First-principles data

We ran DFT (PBE) on a neutral vacant N site (site 2 of 6) in InGa$_5$N$_6$ (space group P3m1) (36-atom supercell) and found that its mean radial shift ⟨Δr⟩ of the defect's first neighbours (negative if inward) is -0.032 Å and its max. displacement of host atoms is 0.099 Å.
We ran HSE06@PBE on the (010) surface of ZrGeO4 (space group Cmmm) (16.7 Å film) and found that its ionization energy is 8.51 eV.
We ran PBE+D3(BJ) on LiCuAl$_{10}$O$_{16}$ (space group P2/m) (remark: doubtful: it includes the strain energy of another functional's geometry) and found that its formation energy from the elements is -2.79 eV/atom.
When an Au substitutional on Cd in cubic perovskite cesium cadmium tribromide (space group Pm$\bar{3}$m) (25% Au doping) is calculated with r²SCAN+rVV10, the total magnetization of the cell is 1 Bohr magnetons and the largest on-site spin moment is 0.357 Bohr magnetons.
When the (100) face of α-cristobalite-like carbon dioxide (space group P4$_1$2$_1$2) (slab thickness = 6.1 Å) is calculated with HSE06@PBE, the electron affinity is 3.66 eV.
When ZrSn$_2$GeO$_8$ (space group Pm) is calculated with SevenNet-l3i5 (machine-learned potential), the formation energy from the elements is -2.01 eV/atom.
We ran rSCAN on β-trigermanium tetranitride (space group P6$_3$/m) and found that its calculated width of the largest electronic gap close to E$_F$ is 2.666 eV and its calculated energy gap between occupied and unoccupied states is 2.666 eV.
We ran rVV10 on a Bi substitutional on Te (site 1 of 2) in a sheet of GeSb$_2$Se$_2$Te$_2$ (1 out of 8) and found that its length of lattice vector a is 4.174 Å, its thickness d from the bottommost to the topmost atom is 11.07 Å, its doped-site bond distance d$_{avg}$, averaged over the 3 nearest neighbours is 3.032 Å and its relative variation of the area per atom is -0.285 %.
When PtNiGeSi (space group P4mm) is calculated with DFT (PBE), the single-crystal elastic constant C13 is 105.4 GPa, the single-crystal elastic constant C33 is 291.9 GPa, the single-crystal elastic constant C44 is 61.72 GPa and the polycrystalline Poisson's ratio ν (Hill average) is 0.348.
We ran r2SCAN meta-GGA on TiNbRu4Al2 (space group R-3m) (remark: doubtful: it includes the strain energy of another functional's geometry) and found that its formation energy from the elements is -0.80 eV/atom.
We ran DFT (PBE) on the (11$\bar{2}$0) face of HfZrN$_2$ (space group P$\bar{6}$m2) (slab thickness = 7.9 Å) and found that its density of states within about 0.2 eV of the Fermi energy is 0.521 states/eV per atom.
We ran DFT-LDA on a Ca substitutional on Ag in B1 silver monoiodide (1 out of 16) and found that its length of lattice vector a is 5.935 Å, its doped-site bond distance d$_{avg}$, averaged over the 6 nearest neighbours is 3.038 Å and its per-atom volume change ΔV/V$_0$ is 1.471 %.
We ran r2SCAN meta-GGA on antifluorite dimagnesium silicide and found that its length of lattice vector a is 6.338 Å. When Mg2Si (Fm-3m) is measured, a = 6.3 Å (C1).
When the (11$\bar{2}$0) face of In$_2$PSb (space group R3m) (slab thickness = 6.6 Å) is calculated with PBE+D3(BJ), the electron affinity is 4.53 eV.
We ran r²SCAN+D4 on In2TeSe (space group R3m) and found that its electron band mass is 0.11 mₑ.
We ran PET-MAD-S 1.6+D3(BJ) (machine-learned potential) on Li₂TiMoO₆ (space group R3, No. 146) and found that its mean atomic volume is 9.9 A^3/atom.
We ran MACE-MPA-0 (machine-learned potential) on YScTa$_2$O$_8$ (space group P2) and found that its bulk modulus B$_0$ is 145 GPa.
When a nanosheet of GaS (gallium monosulfide) (space group P6$_3$mc) (1-layer-thick film) is calculated with PBE+D3(BJ), the formation energy from the elements is -0.69 eV/atom.
When the (010) face of LaLuO$_3$ (lanthanum lutetium oxide) (space group P2$_1$/m) (slab thickness = 7.5 Å) is calculated with DFT (PBE) (remark: doubtful: the cells may differ in a second way, such as a distortion that only some of them made, so their differences needn't come from the stated change), the electron affinity is 1.46 eV.
When a (111)-oriented film of Ni$_3$Fe (thickness ≈ 8 Å) is calculated with DFT (PBEsol), the total magnetic moment per atom is 1.21 μB per atom.
When the (110) face of Ni$_3$Sn$_4$ (space group C2/m) (slab thickness = 11.6 Å) is calculated with optB88-vdW, the density of states within about 0.2 eV of the Fermi energy is 0.645 states/eV per atom.
When PbGe$_2$C (space group P$\bar{6}$m2) is calculated with DFT (PBE), the mean atomic volume is 21.7 A^3/atom.
We ran DFT (PBEsol) on the (110) face of Li$_3$Ag (space group Fm$\bar{3}$m) (slab thickness = 4.5 Å) and found that its surface formation energy is 0.61 J/m2.
We ran DFT (PBEsol) on the (11$\bar{2}$0) face of CuCrSe$_2$ (copper chromium diselenide) (space group R3m) (slab thickness = 7.4 Å) and found that its surface formation energy is 0.57 J/m2.